Computed values

PBEsol gives a cadmium-for-tantalum substitution (CdTa) in A15 Ta3Sn (1 in 24) a ΔE_sub of 0.97 eV.